compound, symmetry, system, theory, remark, result
YLuH₄, P4/mmm, "superlattice, 1/1 stacking", MACE-MPA-0 (machine-learned potential), -, mean atomic volume 11.2 Å3/atom
Mg₂LaAgF₈, I4/mmm, -, PBEsol, -, calculated direct band gap 3.061 eV
Ta4NiCo, I422, "+1.5% uniaxial strain along [001], other dimensions held", HSE06, without LO-TO splitting, top zone-centre optical mode 321 cm-1
RbSrBi, P4/nmm, -, WC, -, lowest zone-center optical phonon frequency (negative if imaginary) 28.61 cm-1